With r²SCAN, we obtain for an O atom (bonded to 2 In and 2 Ga; 3.52 Å from the defect) at an O vacancy holding one H (charge -1; as H on metal; the missing O was bonded to 1 In and 2 Ga; nearest metals Ga at 1.7 Å, Ga at 1.9 Å, In at 2.2 Å, In at 3.2 Å and Ga at 3.5 Å) in amorphous In-Ga oxide (In:Ga = 1:2) (remark: such values missed their lab check; a learned potential made the glass; the structure isn't a minimum in HSE06; metals trap two of the electrons, and in HSE06 such forms are almost never as stable as charge +1; the sign means little, as η is near 1) a quadrupole coupling C_Q of ¹⁷O of -2.98 MHz and a field-gradient asymmetry η of 0.91.

Calculations on the gas-phase protolysis MoO2(acac)2 + HCOOH → MoO2(HCOO)(acac) + Hacac (Hacac: acetylacetone (enol), acac: acetylacetonate) with ωB97M-V//ωB97X-D3(BJ) yield a Eckart tunneling factor at the highest transition state (100 °C) of 1, a Eckart tunneling factor at the highest transition state (200 °C) of 1, a Eckart tunneling factor at the highest transition state (300 °C) of 1 and a Eckart tunneling factor at the highest transition state (400 °C) of 1.

With DD-PBE0 on HSE06 geometries, we obtain for C on O's site next to Ta on Hf's site in HfZrO4 [Pc] (polar orthorhombic phase, Hf and Zr in alternate (001) planes, charge 0, spin 1/2, on the O site with 2 Hf and 1 Zr at a mean 2.11 Å, about C1 symmetry, nucleus: O with 2 Zr at 2.03 to 2.15 Å and 1 Hf at 2.12 Å, 2.91 Å from the atom with the most spin) (remark: this charge is never the stable one) an isotropic ¹⁷O hyperfine coupling a of -9.02 MHz, an axial ¹⁷O hyperfine coupling b (A∥ = a + 2b) of -3.24 MHz, a quadrupole coupling eQVzz/h of ¹⁷O of 1.56 MHz and a net spin on the atom (in its Voronoi cell) of 0.020 electrons.

Calculations on Na on Zn's site next to interstitial Li in wurtzite ZnO [P63mc] (charge 0, Cs symmetry, atom: the defect's Li, with 3 O, 1 Na and 5 Zn as neighbours) with r²SCAN (remark: the structure may be metastable in r2SCAN) yield an on-site force constant (stiffest axis, with all other atoms held) of 9.14 eV/Å², an on-site force constant (middle axis, with all other atoms held) of 5.96 eV/Å² and an on-site force constant (softest axis, with all other atoms held) of 3.72 eV/Å².

Calculations on the insertion reaction ZrF₄ + SiF₂ → Zr(SiF₃)F₃ in the gas phase with ωB97X-D3(BJ) (remark: a species has a lower isomer) yield a reaction entropy at 298 K and 1 bar of -151.2 J/(mol K) and a zero-point contribution to the reaction enthalpy of 7.7 kJ/mol.

Calculations on an O atom (bonded to 3 In and 1 Ga at 1.89 to 2.41 Å) in indium gallium oxide (amorphous, 2 In per 1 Ga) (defect-free, melt-quenched sample 3) with r2SCAN with semicore states (remark: such values missed their lab check; a learned potential made the glass) yield a quadrupole coupling C_Q of ¹⁷O of 2.87 MHz.

Calculations on the complex formed by germanium at the zirconium position and gallium at the zirconium position in monoclinic ZrO₂ [#14] (charge 0, spin 1/2, about C1 symmetry, nucleus: Zr with 7 O at 2.09 to 2.25 Å, 3.36 Å from the atom with the most spin) with PBEsol on HSE06 geometries (remark: a lower, rearranged state exists; the isotropic part lacks core polarization) yield an axial ⁹¹Zr hyperfine coupling b (A∥ = a + 2b) of 0.24 MHz.

Calculations on an N atom (bonded to 6 Ti at 2.13 to 2.14 Å; 3.0 Å from the defect's centre; 3.5 Å into the electrode from the electrode's outer plane that the polarization points away from) at an N vacancy (1.1 Å into the electrode from the electrode's outer plane that the polarization points towards) in a stack of TiN(111)/orthorhombic Hf₀.₅Zr₀.₅O₂/TiN(111) stack with 5.6 additional O atoms per nm² with PBEsol ΔSCF on r2SCAN geometries (remark: atoms' shifts narrowly missed their lab check; one small model of the interface; the oxide has a head-to-head domain wall) yield a core-level N 1s binding-energy shift (relative to the same atom without the defect) of 0.08 eV, an initial-state part of the N 1s shift (relative to the same atom without the defect) of 0.07 eV and a final-state (screening) part of the N 1s shift (relative to the same atom without the defect) of 0.01 eV.

With r²SCAN, we obtain for Al on Ga's site next to interstitial H in wurtzite GaN [P63mc] (net spin 1 μB at charge 0 and 0 μB at charge -1) (remark: one charge is never the lowest (negative U); the pair isn't bound at some charges; such values missed their lab check) an emission width at 0 K (hole capture at charge -1) of 0.43 eV.

With TASK, we obtain for interstitial-type H defect near the interface of an orthorhombic HfO₂(100) layer on non-crystalline SiO₂ (2.8 Å from interface 2 in a-SiO₂, bonded to 1 O for q = +1 and to 1 Hf + 1 Si for q = -1) (remark: one site in one model; its depth differs with its charge; the same calculation in HSE06 missed its lab check) an effective correlation energy U (charge 0) of -3.36 eV.

With binary-encounter-Bethe (BEB) theory on G0W0 levels//ωB97X-D3(BJ), we obtain for gaseous CuF2 (name: copper difluoride) (remark: not checked against measurements) a total electron-impact ionization cross section at 200 eV of 5.41 Å², a total electron-impact ionization cross section at 500 eV of 3.85 Å² and a total electron-impact ionization cross section at 1000 eV of 2.56 Å².

With binary-encounter-Bethe (BEB) theory on G0W0 levels//ωB97X-D3(BJ), we obtain for gaseous Ni(CO)3(thf) (name: tricarbonyl(tetrahydrofuran)nickel) (remark: not checked against measurements) a total electron-impact ionization cross section at 8 eV of 0.0936 Å², a total electron-impact ionization cross section at 10 eV of 0.668 Å², a total electron-impact ionization cross section at 12 eV of 1.32 Å², a total electron-impact ionization cross section at 15 eV of 2.87 Å², a total electron-impact ionization cross section at 20 eV of 7.52 Å² and a total electron-impact ionization cross section at 30 eV of 15.4 Å².

With r²SCAN, we obtain for the complex formed by the hydrogen interstitial and an oxygen-site vacancy in C-type Y₂O₃ (charge +1, atom: O with 4 Y at 2.18 to 2.35 Å, 4.6 Å from the defect) (remark: the H fills the vacancy) a Bader charge of O (ground state) of -1.45 e and a change in the Bader charge of O (from the perfect crystal) of 0.02 e.

Calculations on the reaction Mo((CH3)3CN)2(N(CH3)2)2* → Mo((CH3)3CN)2(N(CH3)2)* + N(CH3)2* on Si-terminated tetragonal MoSi2(112) precovered with 3.6 I per nm² (1.65 nm² cell) with optB88-vdW//rev-vdW-DF2 (remark: the same calculation in rev-vdW-DF2 missed its lab check on clean surfaces' barriers; the clean surface was searched harder than the layer; no saddle was found on the path; it binds differently on the clean surface) yield an energy of the proposed path's top less that on the clean surface, both relative to the gas of 1.01 eV.

Calculations on interstitial Si near the interface of Si4O5N2 on Si(001) (1.6 Å into the Si from interface 1, bonded to 5 Si at charge +2, bonded to 4 Si at charge -1, Fermi level at the VBM of Si, against Si) with HISS (remark: one site in one model; the defect moves or rebonds away from this site; not checked against measurements) yield a formation energy (charge +1) of 3.02 eV, a formation energy (charge 0) of 3.54 eV and a formation energy (charge -1) of 5.17 eV.

Calculations on the gas-phase reaction CH3CH2N(CH3)CH3 → CH3CH2NCH3 + CH3 with r2SCAN+rVV10//PBE0-D3(BJ) (remark: not checked against measurements) yield a reaction enthalpy at 298 K of 287.1 kJ/mol.